According to PBE+D3(BJ), a sheet of WMoS4 [Cm] (1 layer) has a mean NN distance of 2.405 Å, a thickness between the outermost atoms of 3.145 Å, a cell length a of 3.156 Å and a unit-cell parameter b of 5.467 Å.
At the DFT (PBE) level, a (10-10) film of Sc2VN3 (about 8 Å thick ({211} on the underlying cubic axes), with In for the outermost Sc) shows a mean NN distance of 2.040 Å, a thickness between the outermost atoms of 8.117 Å and a nearest-neighbor distance between a substituted site and the rest of the film of 2.366 Å.
At the DFT (PBEsol) level, an orthorhombic GeSiO4(010) slab [Cmmm] (9.2 Å thick film) shows a mean NN distance of 1.800 Å, a vertical distance between the film's topmost and bottommost nuclei of 8.426 Å and a shortest interatomic distance d_min of 1.703 Å.
According to PBE+D3(BJ), a nanosheet of monoclinic Bi4S3Te3 [C2/m] (thickness 1 layer) has a mean NN distance of 2.854 Å, a thickness between the outermost atoms of 7.860 Å, a cell length a of 4.171 Å and a unit-cell parameter b of 7.134 Å.
According to DFT (PBEsol), a tetragonal TiNbO4(100) slab [I-4m2] (7.8 Å thick film) has a mean NN distance of 1.875 Å, a vertical distance between the film's topmost and bottommost nuclei of 6.189 Å and a shortest interatomic distance d_min of 1.777 Å.
According to DFT (PBEsol), a rhombohedral KScO2(11-20) slab [R-3m] (6.4 Å thick film) has a mean NN distance of 2.173 Å, a vertical distance between the film's topmost and bottommost nuclei of 5.609 Å and a shortest interatomic distance d_min of 1.958 Å.
According to DFT (PBE), an orthorhombic GeHfO4(100) slab [Cmmm] (9.8 Å thick film) has a mean NN distance of 1.914 Å, a vertical distance between the film's topmost and bottommost nuclei of 9.159 Å and a shortest interatomic distance d_min of 1.807 Å.
At the PBE+D3(BJ) level, a nanosheet of monoclinic In6Se5S [Cm] (thickness 1 layer) shows a mean NN distance of 2.622 Å, a thickness between the outermost atoms of 5.422 Å and a cell length a of 6.928 Å.
According to r2SCAN meta-GGA, a tetragonal TiMoC(100) slab [I-4m2] (6.3 Å thick film) has a mean NN distance of 2.031 Å, a vertical distance between the film's topmost and bottommost nuclei of 4.542 Å and a shortest interatomic distance d_min of 1.957 Å.
According to DFT (PBE), a trigonal ScCuTe2(11-20) slab [P3m1] (8.5 Å thick film) has a mean NN distance of 2.634 Å, a vertical distance between the film's topmost and bottommost nuclei of 6.886 Å and a shortest interatomic distance d_min of 2.556 Å.
At the DFT (PBEsol) level, the (010) surface of MnP-type ZrTe [Pnma] (3.7 Å film) shows a mean NN distance of 2.879 Å, a vertical distance between the film's topmost and bottommost nuclei of 2.767 Å and a shortest interatomic distance d_min of 2.879 Å.
At the DFT-LDA level, the (100) surface of PtNiGe2 [Pmn21] (3.6 Å film) shows a mean NN distance of 2.433 Å, a vertical distance between the film's topmost and bottommost nuclei of 2.737 Å and a shortest interatomic distance d_min of 2.433 Å.
At the r2SCAN meta-GGA level, the (11-20) surface of ZrTiN2 [P-6m2] (6.1 Å film) shows a mean NN distance of 2.039 Å, a vertical distance between the film's topmost and bottommost nuclei of 4.719 Å and a shortest interatomic distance d_min of 1.968 Å.
At the DFT (PBEsol) level, the (111) surface of CrAu3 [Pm-3m] (7.0 Å film) shows a mean NN distance of 2.830 Å, a vertical distance between the film's topmost and bottommost nuclei of 4.710 Å and a shortest interatomic distance d_min of 2.825 Å.
According to DFT (PBEsol), a rhombohedral GeSiC2(11-20) slab [R3m] (9.5 Å thick film) has a mean NN distance of 1.711 Å, a vertical distance between the film's topmost and bottommost nuclei of 8.320 Å and a shortest interatomic distance d_min of 1.343 Å.
According to r2SCAN meta-GGA, an orthorhombic InCl(001) slab [Cmcm] (9.0 Å thick film) has a mean NN distance of 2.801 Å, a vertical distance between the film's topmost and bottommost nuclei of 6.415 Å and a shortest interatomic distance d_min of 2.729 Å.